First-principles data

clean Ge(001)-2×1, reaction P(SiH3)3(g) → P(SiH3)2* + SiH3* (dissociative adsorption; the two halves go to facing atoms of two dimer rows) at whichever two nearby dimer atoms give the lowest path (bare Ge and bare Ge), 2.56 nm² cell
functional: r2SCAN+rVV10
transition-state interatomic distance of the P–Ge bond made in the reaction: 2.38 angstrom
transition-state interatomic distance of the Si–Ge bond made in the reaction: 2.49 angstrom
TS bond length of the P–Si bond that is cleaved: 2.70 angstrom
ν_i(TS), lower bound: 50 1/cm